Simulation summary

Formula & Space group & System & Functional & Remark & Result \\
\hline
Nb3Au2 & I4/mmm & Ir substituting for Au, 25% Ir & BEEF-vdW & - & density of states within about 0.4 eV of the Fermi level 0.765 states/eV per atom \\
CoRh7 & No. 225 & neutral vacancy on the Co sublattice (V_{Co}), periodic cell with 32 atoms & HISS & not the ground state & density of states within about 0.4 eV of the Fermi level 0.719 states/eV per atom; spin polarisation near the Fermi level -5.74 %; largest spin moment on one atom 2.466 μB \\
Pd2Pt5Mg & No. 12 & - & DFT (PBEsol) & - & density of states within about 0.4 eV of the Fermi level 0.977 states/eV per atom \\
Sc2InS4 & I41/amd & O substituting for S, 1 in 16 & DFT (PBEsol) & - & density of states within about 0.4 eV of the Fermi level 0.306 states/eV per atom \\
Ti2C (dititanium carbide) & No. 164 & - & r2SCAN meta-GGA & - & density of states within about 0.4 eV of the Fermi level 0.773 states/eV per atom \\
Ti2MoCu & Fm-3m & neutral Cu vacancy, 32-atom cell & DFT-LDA & - & density of states within about 0.4 eV of the Fermi level 0.814 states/eV per atom \\
AgSO4 (silver(II) sulphate) & No. 2 & Br-for-S substitution (Br_{S}), 1 out of 6 & rev-vdW-DF2 & - & density of states within about 0.4 eV of the Fermi level 0.324 states/eV per atom \\
Sn3Ni2IrLa3 & No. 157 & - & AM05 & - & density of states within about 0.4 eV of the Fermi level 0.535 states/eV per atom \\
InWTi2 & No. 123 & neutral antisite Ti on the In sublattice (Ti_{In}), periodic cell with 32 atoms & HSE12 & - & density of states within about 0.4 eV of the Fermi level 0.423 states/eV per atom \\
Ta2CaBaO6 & No. 123 & neutral vacancy on the Ca sublattice (V_{Ca}), periodic cell with 40 atoms & rev-vdW-DF2 & - & density of states within about 0.4 eV of the Fermi level 0.224 states/eV per atom \\
Al6AuBa & No. 123 & - & HSE12s+SOC & - & density of states within about 0.4 eV of the Fermi level 0.229 states/eV per atom \\
Au4Ta & No. 87 & - & r2SCAN meta-GGA & - & density of states within about 0.4 eV of the Fermi level 0.611 states/eV per atom; shear modulus (Hill average) 26.29 GPa; Young's modulus (Hill average) 75.27 GPa; elastic constant C11 216.0 GPa; elastic constant C12 174.8 GPa; elastic constant C13 161.8 GPa \\